MgAl2O4 spinel, Sn incorporated on the Mg sublattice; DD-RSH-CAM; closest tin–oxygen distance, charge state +2 1.92 angstrom; off-center displacement of Sn (charge state +2) 0.00 angstrom; closest tin–oxygen distance, charge state +1 2.03 angstrom; off-center displacement of Sn (charge state +1) 0.00 angstrom; closest tin–oxygen distance, charge state 0 2.14 angstrom; off-center displacement of Sn (charge state 0) 0.01 angstrom